First-principles data

1. NiSi (space group Pnma), Ga-O pair (Ga on Si's site and O off-centre on a vacant Ni site), MnP prototype, 96-site cell, pair distance d = 3.63 Å vs 4.09 Å between their ideal sites, no host neighbors in common, O 3-fold coordinated by Si: r2SCAN shortest O-Si interatomic distance 1.74 Å, offset Δr(O) from the lattice site 1.13 Å